Calculated properties

Within r2SCAN, Ba2GaSbO6 (space group Fm-3m, cubic) is found to have a theoretical band gap of 1.15 eV. Within r²SCAN+rVV10 and r²SCAN, ordered In0.5Al0.5Sb (space group R3m, rhombohedral) is found to have a hole Frohlich coupling of 0.128, a hole polaron binding of 3.4 meV, a hole polaron mass of 0.28 m_e and a mean longitudinal polar phonon of 27 meV.